Computed values

Within DFT (PBEsol), the (001) surface of TiMoSi4 (space group C2/m) (14.1 Å film) is found to have a surface energy of 1.4 J/m2.